Calculated properties

rhombohedral cesium dichlorobromide in R-3m by r2SCAN+rVV10 -> pressure coefficient of the mean refractive index 47.98 10⁻³ per GPa, max. stress optical coefficient (SOC) 48.2 per TPa, largest longitudinal-mode acousto-optic figure of merit 97.62 10⁻¹⁵ s³/kg, maximum Brillouin figure of merit n⁷p²/(ρv) 1101.4 10⁻⁹ m² s/kg
hexagonal Hg3SbS4Cl in P6_3mc by r2SCAN+rVV10 -> pressure coefficient of the mean refractive index 60.89 10⁻³ per GPa, max. stress optical coefficient (SOC) 30.68 per TPa, largest longitudinal-mode acousto-optic figure of merit 497 10⁻¹⁵ s³/kg, maximum Brillouin figure of merit n⁷p²/(ρv) 2628.8 10⁻⁹ m² s/kg
tetragonal potassium palladium hydride (K3PdH3) in P4/mmm by r2SCAN+rVV10 -> pressure coefficient of the mean refractive index 26.53 10⁻³ per GPa, max. stress optical coefficient (SOC) 111 per TPa, largest longitudinal-mode acousto-optic figure of merit 115.83 10⁻¹⁵ s³/kg, maximum Brillouin figure of merit n⁷p²/(ρv) 1097.3 10⁻⁹ m² s/kg
orthorhombic lithium thiocyanate in Pnma by r2SCAN+rVV10 -> pressure coefficient of the mean refractive index 29.42 10⁻³ per GPa, max. stress optical coefficient (SOC) 38.03 per TPa, largest longitudinal-mode acousto-optic figure of merit 35.1 10⁻¹⁵ s³/kg, maximum Brillouin figure of merit n⁷p²/(ρv) 1726.1 10⁻⁹ m² s/kg
Sr2H2Se in I4/mmm by r²SCAN -> pressure coefficient of the mean refractive index 7.36 10⁻³ per GPa, max. stress optical coefficient (SOC) 3.64 per TPa, largest longitudinal-mode acousto-optic figure of merit 3.00 10⁻¹⁵ s³/kg, maximum Brillouin figure of merit n⁷p²/(ρv) 118.9 10⁻⁹ m² s/kg
ilmenite-type TlSbO3 by r2SCAN+rVV10 -> pressure coefficient of the mean refractive index 43.09 10⁻³ per GPa, max. stress optical coefficient (SOC) 44.22 per TPa, largest longitudinal-mode acousto-optic figure of merit 157.6 10⁻¹⁵ s³/kg, maximum Brillouin figure of merit n⁷p²/(ρv) 1256.6 10⁻⁹ m² s/kg
CsAlTe2 in C2/c by r2SCAN+rVV10 -> pressure coefficient of the mean refractive index 83.52 10⁻³ per GPa, largest longitudinal-mode acousto-optic figure of merit 242.42 10⁻¹⁵ s³/kg, maximum Brillouin figure of merit n⁷p²/(ρv) 1523.7 10⁻⁹ m² s/kg
CsNbO2F2 in Amm2 by r2SCAN+rVV10 -> pressure coefficient of the mean refractive index 13.80 10⁻³ per GPa, max. stress optical coefficient (SOC) 106.9 per TPa, largest longitudinal-mode acousto-optic figure of merit 22.41 10⁻¹⁵ s³/kg, maximum Brillouin figure of merit n⁷p²/(ρv) 1056.6 10⁻⁹ m² s/kg
tetragonal strontium gallium iodide (SrGa2I4) in I4/mmm by r2SCAN+rVV10 -> pressure coefficient of the mean refractive index 113.70 10⁻³ per GPa, max. stress optical coefficient (SOC) 148.4 per TPa, largest longitudinal-mode acousto-optic figure of merit 606.3 10⁻¹⁵ s³/kg, maximum Brillouin figure of merit n⁷p²/(ρv) 7552.4 10⁻⁹ m² s/kg
hexagonal lanthanum iodide in P6_3/m by r2SCAN+rVV10 -> pressure coefficient of the mean refractive index 45.60 10⁻³ per GPa, max. stress optical coefficient (SOC) 14.27 per TPa, largest longitudinal-mode acousto-optic figure of merit 73 10⁻¹⁵ s³/kg, maximum Brillouin figure of merit n⁷p²/(ρv) 781.2 10⁻⁹ m² s/kg
K2MgCl4 in I4/mmm by r²SCAN -> pressure coefficient of the mean refractive index 13.94 10⁻³ per GPa, max. stress optical coefficient (SOC) 3.91 per TPa, largest longitudinal-mode acousto-optic figure of merit 3.71 10⁻¹⁵ s³/kg, maximum Brillouin figure of merit n⁷p²/(ρv) 120.7 10⁻⁹ m² s/kg
monoclinic Na2KBP2 in P2_1/c by r2SCAN+rVV10 -> pressure coefficient of the mean refractive index 25.96 10⁻³ per GPa, largest longitudinal-mode acousto-optic figure of merit 45.88 10⁻¹⁵ s³/kg, maximum Brillouin figure of merit n⁷p²/(ρv) 1222 10⁻⁹ m² s/kg
NaNbO3 in R3c by r2SCAN+rVV10 -> pressure coefficient of the mean refractive index 6.12 10⁻³ per GPa, max. stress optical coefficient (SOC) 48 per TPa, largest longitudinal-mode acousto-optic figure of merit 10.88 10⁻¹⁵ s³/kg, maximum Brillouin figure of merit n⁷p²/(ρv) 886.4 10⁻⁹ m² s/kg
tetragonal sodium tetrafluorobromate in I4/mcm by r2SCAN+rVV10 -> pressure coefficient of the mean refractive index 11.58 10⁻³ per GPa, max. stress optical coefficient (SOC) 15.4 per TPa, largest longitudinal-mode acousto-optic figure of merit 5.76 10⁻¹⁵ s³/kg, maximum Brillouin figure of merit n⁷p²/(ρv) 137.8 10⁻⁹ m² s/kg
monoclinic calcium mercury chloride (CaHgCl4) in P2_1/c by r2SCAN+rVV10 -> pressure coefficient of the mean refractive index 60.73 10⁻³ per GPa, max. stress optical coefficient (SOC) 51.8 per TPa, largest longitudinal-mode acousto-optic figure of merit 149.62 10⁻¹⁵ s³/kg, maximum Brillouin figure of merit n⁷p²/(ρv) 1435 10⁻⁹ m² s/kg
tetragonal cadmium indium iodide (CdIn4I6) in P4/mnc by r2SCAN+rVV10 -> pressure coefficient of the mean refractive index 135.10 10⁻³ per GPa, max. stress optical coefficient (SOC) 88 per TPa, largest longitudinal-mode acousto-optic figure of merit 854.41 10⁻¹⁵ s³/kg, maximum Brillouin figure of merit n⁷p²/(ρv) 4860.4 10⁻⁹ m² s/kg
orthorhombic thallium chloride in Cmcm by r2SCAN+rVV10 -> pressure coefficient of the mean refractive index 52.56 10⁻³ per GPa, max. stress optical coefficient (SOC) 43.64 per TPa, largest longitudinal-mode acousto-optic figure of merit 190.1 10⁻¹⁵ s³/kg, maximum Brillouin figure of merit n⁷p²/(ρv) 1901.7 10⁻⁹ m² s/kg
RbSbP2S6 in P21 by r2SCAN+rVV10 -> pressure coefficient of the mean refractive index 87.96 10⁻³ per GPa, max. stress optical coefficient (SOC) 80.81 per TPa, largest longitudinal-mode acousto-optic figure of merit 307.73 10⁻¹⁵ s³/kg, maximum Brillouin figure of merit n⁷p²/(ρv) 2596 10⁻⁹ m² s/kg
CsAgF6 in R-3 by r2SCAN+rVV10 -> pressure coefficient of the mean refractive index 46.59 10⁻³ per GPa, largest longitudinal-mode acousto-optic figure of merit 105.51 10⁻¹⁵ s³/kg, maximum Brillouin figure of merit n⁷p²/(ρv) 586 10⁻⁹ m² s/kg
rhombohedral Ba2PI in R-3m by r2SCAN+rVV10 -> pressure coefficient of the mean refractive index 30.62 10⁻³ per GPa, max. stress optical coefficient (SOC) 17.5 per TPa, largest longitudinal-mode acousto-optic figure of merit 37.6 10⁻¹⁵ s³/kg, maximum Brillouin figure of merit n⁷p²/(ρv) 810.7 10⁻⁹ m² s/kg
KInO2 in R-3m by r²SCAN -> pressure coefficient of the mean refractive index -1.50 10⁻³ per GPa, max. stress optical coefficient (SOC) 4.6 per TPa, largest longitudinal-mode acousto-optic figure of merit 1.63 10⁻¹⁵ s³/kg, maximum Brillouin figure of merit n⁷p²/(ρv) 42.3 10⁻⁹ m² s/kg
rhombohedral thallium calcium iodide (TlCaI3) in R-3 by r2SCAN+rVV10 -> pressure coefficient of the mean refractive index 47.99 10⁻³ per GPa, largest longitudinal-mode acousto-optic figure of merit 128.7 10⁻¹⁵ s³/kg, maximum Brillouin figure of merit n⁷p²/(ρv) 1160.1 10⁻⁹ m² s/kg
CsBrF in I4/mmm by r2SCAN+rVV10 -> pressure coefficient of the mean refractive index 22.64 10⁻³ per GPa, max. stress optical coefficient (SOC) 28.4 per TPa, largest longitudinal-mode acousto-optic figure of merit 21.81 10⁻¹⁵ s³/kg, maximum Brillouin figure of merit n⁷p²/(ρv) 412.8 10⁻⁹ m² s/kg
rhombohedral CsGeH3 in R3m by r²SCAN -> pressure coefficient of the mean refractive index 101.52 10⁻³ per GPa, max. stress optical coefficient (SOC) 26.59 per TPa, largest longitudinal-mode acousto-optic figure of merit 219.77 10⁻¹⁵ s³/kg, maximum Brillouin figure of merit n⁷p²/(ρv) 1557.1 10⁻⁹ m² s/kg
monoclinic KAsH2 in C2 by r2SCAN+rVV10 -> pressure coefficient of the mean refractive index 47.46 10⁻³ per GPa, max. stress optical coefficient (SOC) 40.81 per TPa, largest longitudinal-mode acousto-optic figure of merit 105.87 10⁻¹⁵ s³/kg, maximum Brillouin figure of merit n⁷p²/(ρv) 762 10⁻⁹ m² s/kg
orthorhombic Tl2GeI4 in P2_12_12 by r2SCAN+rVV10 -> pressure coefficient of the mean refractive index 197.72 10⁻³ per GPa, max. stress optical coefficient (SOC) 209.16 per TPa, largest longitudinal-mode acousto-optic figure of merit 2005 10⁻¹⁵ s³/kg, maximum Brillouin figure of merit n⁷p²/(ρv) 7964.2 10⁻⁹ m² s/kg
hexagonal rubidium barium scandium hydride (RbBaScH6) in P-6 by r2SCAN+rVV10 -> pressure coefficient of the mean refractive index 8.09 10⁻³ per GPa, max. stress optical coefficient (SOC) 15.5 per TPa, largest longitudinal-mode acousto-optic figure of merit 3.82 10⁻¹⁵ s³/kg, maximum Brillouin figure of merit n⁷p²/(ρv) 153 10⁻⁹ m² s/kg
orthorhombic calcium bromide chloride in Pmn2_1 by r2SCAN+rVV10 -> pressure coefficient of the mean refractive index 18.41 10⁻³ per GPa, max. stress optical coefficient (SOC) 12.8 per TPa, largest longitudinal-mode acousto-optic figure of merit 11.42 10⁻¹⁵ s³/kg
LiAgBr2 in P-4m2 by r2SCAN+rVV10 -> pressure coefficient of the mean refractive index 18.62 10⁻³ per GPa, max. stress optical coefficient (SOC) 96.7 per TPa, largest longitudinal-mode acousto-optic figure of merit 22.23 10⁻¹⁵ s³/kg, maximum Brillouin figure of merit n⁷p²/(ρv) 433.3 10⁻⁹ m² s/kg
orthorhombic Rb2NO2Br in Amm2 by r2SCAN+rVV10 -> pressure coefficient of the mean refractive index 19.81 10⁻³ per GPa, max. stress optical coefficient (SOC) 8.7 per TPa, largest longitudinal-mode acousto-optic figure of merit 11.28 10⁻¹⁵ s³/kg, maximum Brillouin figure of merit n⁷p²/(ρv) 152.7 10⁻⁹ m² s/kg
orthorhombic rubidium dibromoiodide in Pnma by r2SCAN+rVV10 -> pressure coefficient of the mean refractive index 83.77 10⁻³ per GPa, max. stress optical coefficient (SOC) 77.2 per TPa, largest longitudinal-mode acousto-optic figure of merit 311.7 10⁻¹⁵ s³/kg, maximum Brillouin figure of merit n⁷p²/(ρv) 3240.3 10⁻⁹ m² s/kg
K3Ag3P2 in R-3m by r2SCAN+rVV10 -> pressure coefficient of the mean refractive index 43.29 10⁻³ per GPa, max. stress optical coefficient (SOC) 78.2 per TPa, largest longitudinal-mode acousto-optic figure of merit 156.9 10⁻¹⁵ s³/kg, maximum Brillouin figure of merit n⁷p²/(ρv) 1530.3 10⁻⁹ m² s/kg